InS (Fm-3m, No. 225) (in the unit cell of InSe) was studied in DFT (LDA), where its electronic DOS in a window of about ±0.2 eV centered on the Fermi energy equals 0.531 states/eV per atom, its Fermi velocity averaged over the Fermi surface equals 7.357 10⁵ m/s, its second-order elastic constant C11 equals 34.78 GPa, its second-order elastic constant C12 equals 42.78 GPa and its second-order elastic constant C44 equals 21.20 GPa.

Within GFN1-xTB (tight binding), ordered In0.5Ga0.5N (R3m, No. 160) ((0001)-plane biaxial strain: +0.75%) is found to have a volume per atom of 15 Å^3/atom.